Calculated properties

CaCdAl8O14 (space group C2) by DFT-PBEsol -> electron effective mass m* 0.43 m_e